Ga₂AlTiO₆ (space group R3) was studied in WC (remark: doubtful: it includes the strain energy of another functional's geometry), where its TiAl₃O₆–TiGa₃O₆ mixing energy (R3 endmembers as reference) equals 6.864 meV atom⁻¹.

Within RPBE, GaAl₂TiO₆ (space group R3) (remark: doubtful: it includes the strain energy of another functional's geometry) is found to have a TiAl₃O₆–TiGa₃O₆ mixing energy (R3 endmembers as reference) of 11.06 meV atom⁻¹.